Calculated properties

Within r2SCAN on HSE06 geometries, Hf on Al's site next to Y on Al's site in wurtzite AlN (P63mc) (charge -1, spin 1, about Cs symmetry) is found to have a total spin population on the Al atoms of 0.44 electrons, a total spin population on the Hf atoms of 0.64 electrons, a total spin population on the N atoms of 0.57 electrons and a total spin population on the Y atoms of 0.35 electrons.